First-principles data

With r2SCAN on r2SCAN+rVV10 geometries, we obtain for the adsorbed product of the step O-H* + Hf(OiPr)4 → O-Hf(OiPr)3* + iPrOH on (101) face of alpha-cristobalite SiO2 carrying 4.9 hydroxyls per square nanometre as single silanols (surface coverage 0.61 nm⁻²) (remark: the product may have lower forms) an adsorption-induced vacuum level shift ΔE_vac (relative to the surface without adsorbate) of -0.51 eV.